DFT results

At the r2SCAN meta-GGA level, a 2D form of Re2Mo3S7Te3 in Cm (2 layers) (remark: doubtful) shows an E_vac − EF of 5.3 eV.

At the LDA (VWN) level, a (110) surface slab of Cu2RhHf3 (about 9 Å thick ({110} on the underlying cubic axes)) shows a DOS within ~0.2 eV of EF of 0.895 states/eV per atom.

At the BLYP level, neutral V_Hf in RuHf2Si2 in P4/mbm (30-atom cell) shows a DOS within ~0.4 eV of EF of 0.447 states/eV per atom.

At the PBE0 level, SnMgLi2S4 in Pc shows a calculated electronic band gap of 4.4 eV.